Calculated properties

With r2SCAN+rVV10, we obtain for bis(cyclopentadienyl)ruthenium adsorbed on clean a-HfO2 surface (1.19 nm² supercell) (remark: one patch of a glass that a learned potential made) a μ_cell(after adsorption) − μ_cell(before adsorption), positive for the positive end outward of 0.62 e Å, a ΔZPE for adsorption of 0.03 eV and a harmonic ΔS of adsorption at 250 °C and 1 bar of -167 J/(mol K).
Calculations on tris(acetylacetonato)ruthenium adsorbed on clean C54-TiSi2(001) surface (1.57 nm² supercell) with r2SCAN+rVV10 (remark: crowded by its periodic images; the adsorbed molecule has a nearly broken bond; the slab has a lower form) yield a μ_cell(after adsorption) − μ_cell(before adsorption), positive for the positive end outward of 0.62 e Å, a work function change upon adsorption of -0.74 eV, a ΔZPE for adsorption of -0.01 eV and a harmonic ΔS of adsorption at 250 °C and 1 bar of -293 J/(mol K).
Calculations on tricarbonyl(trimethylenemethane)ruthenium adsorbed on Si(100)-(2×1), with one OH and one H on each dimer, and every OH on the same side of the row (1.18 nm² cell) with r2SCAN+rVV10 yield a μ_cell(after adsorption) − μ_cell(before adsorption), positive for the positive end outward of -0.05 e Å, a ΔZPE for adsorption of 0.03 eV and a harmonic ΔS of adsorption at 250 °C and 1 bar of -179 J/(mol K).
Calculations on HfCl4 adsorbed on distorted bare cubic TaN(100) surface (1.54 nm² supercell) with r2SCAN+rVV10 (remark: the ideal slab's distortion is peculiar to this cell) yield a μ_cell(after adsorption) − μ_cell(before adsorption), positive for the positive end outward of -0.29 e Å, a work function change upon adsorption of 0.26 eV and a ΔZPE for adsorption of 0.05 eV.